| Compound | Symmetry | Case | Theory | Remark | Result |
|---|---|---|---|---|---|
| In2IrO6 | P4_2/mnm | - | DFT-LDA | - | electronic density of states near the Fermi level (within about 0.4 eV) 0.481 states/eV per atom; largest atomic spin magnetic moment 0.000 μB |
| La2ScPdO6 | C2/m | neutral O vacancy (3-fold site), 30-atom cell | HSE03 | doubtful: the average over energy may be far from the value at the Fermi level itself, and can even change the other way | electronic density of states near the Fermi level (within about 0.4 eV) 0.177 states/eV per atom |
| Fe3O4 | I4_1/amd | Re_Fe defect (6-fold site), 1 in 12 | r2SCAN meta-GGA | doubtful | electronic density of states near the Fermi level (within about 0.4 eV) 0.485 states/eV per atom; spin polarization around the Fermi energy -99.98 %; total spin magnetic moment of the cell 47 μB; largest atomic spin magnetic moment 3.902 μB |
| Bi2AsTe | R-3m | neutral He interstitial, 32-atom cell | rMS-RPBEl | - | electronic density of states near the Fermi level (within about 0.4 eV) 0.512 states/eV per atom |